* TaNbCN (P4/mmm), +2.4% biaxial strain parallel to (100): BLYP density of states within about 0.2 eV of the Fermi level 0.447 states/eV per atom, mean Fermi velocity 7.540 10⁵ m/s, energy relative to the unstrained cell 20.71 meV/atom, mean in-plane stress, positive in tension 11.77 GPa